Calculated properties

Q: What does r²SCAN+rVV10 give for Fe substituting for Sn in BaAg2SnSe3Te (P1) (1 in 4) (remark: doubtful: it includes the strain energy of another functional's geometry)?
A: The substitutional energy is 0.75 eV.

Q: What does PBEsol give for Mn substituting for Mg in BaSr2Mg (C2/m) (1 in 8)?
A: The substitutional energy is 1.80 eV.

Task: estimate the r²SCAN+D3(BJ) result for Ca substituting for Ba in NiAs-type BaO (P63/mmc) (1 in 18).
Answer: substitutional energy -0.09 eV

Task: estimate the HSE06 result for C-site P (site 5 of 8) in TaSiC₂ (Cm) (substituted fraction x = 1/24).
Answer: substitutional energy 1.05 eV